Computed values

According to DD-r²SCAN, the As–H complex (As_Si–H_i) in 4H-silicon carbide (cubic-like Si lattice site (k), N↑ − N↓ = 1 at charge +1 and 0 at charge 0 (moments in μB), local-minimum but not lowest-energy structure at charge +1) (remark: one charge is never the lowest (negative U); such barriers missed their lab check, and real ones can be far lower) has a classical electron-capture energy barrier from the crossing of the configuration-coordinate curves, initial charge +1 of 1.83 eV, a Marcus-theory energy barrier to electron capture, initial charge +1 of 1.84 eV, a classical activation energy for hole capture at charge 0, from the CC diagram of 0.03 eV and a Marcus barrier for valence-band hole capture by the 0 charge state of 0.01 eV.